Relaxed structures from a DFT study of the gas-phase protolysis TaH2F3 + H2 → TaH3F2 + HF

They can include metastable forms and fragments. Learned potentials proposed many of the starting structures.

The reactants' complex (3 F, 4 H and 1 Ta atoms, singlet), relaxed in ωB97X-D3(BJ):
8
pbc="F F F"
Ta -0.262 -0.359 0.281
F -1.19 -1.636 1.272
F 0.16 -1.496 -1.151
F -0.491 1.044 1.505
H -1.212 0.587 -0.858
H 1.466 -0.238 0.587
H 1.106 0.944 -0.633
H 0.423 1.154 -1.002
